First-principles data

[PBEsol+U] Ni2SnO4 in Fd-3m (remark: not the ground state): electron effective mass = 0.25 m₀
[GGA-PBEsol] NaCsH2I4 in I422: electron effective mass = 0.34 m₀
[GGA-PBEsol] TaY3S7 in Cmcm (remark: doubtful): electron effective mass = 0.31 m₀
[mBEEF] Cs2TeCl4IBr in I4mm: electron effective mass = 0.63 m₀
[MVS] Mg4RbP2Sb in P4/mmm: electron effective mass = 0.38 m₀
[r²SCAN] HgMg3STe3 in P3m1: electron effective mass = 0.14 m₀
[r²SCAN] CuAu-ordered AlGaN2 in P-4m2, P = 8 GPa: electron effective mass = 0.29 m₀
[TASK] InCsS2 in R-3m: electron effective mass = 0.45 m₀